First-principles data

- lanthanum platinum silicide (LaPt2Si2) (space group No. 129), (101) face, outermost layer 2 La, subsurface PtSi: DFT-r2SCAN work function 1.99 eV
- AgV2(P2O7)2 (space group P-1), (01-1) surface, ending in O over P and O: DFT-r2SCAN work function 8.03 eV
- beta-thallium metal, (110) face, outermost layer Tl, subsurface Tl: DFT-r2SCAN work function 3.70 eV [experimental value: Tl (β, Im-3m): work function = 3.78 eV (polycrystal, 533 K, photoemission)]
- Fe5Ni7 (space group C2/m), (001) surface, ending in FeNi2 over FeNi2 and FeNi2: DFT-r2SCAN work function 4.68 eV